DFT results

[PBEsol] cadmium zinc sulfide CdZnS2 (P3m1), -1% uniaxial strain along [0001]: lattice parameter a = 3.950 Å, cell length c = 6.466 Å, density = 4.597 g/cm^3, average nearest-neighbor distance = 2.369 Å, shortest Cd nearest-neighbour distance = 2.481 Å, longest Cd–X distance (X = first-shell neighbor) = 2.506 Å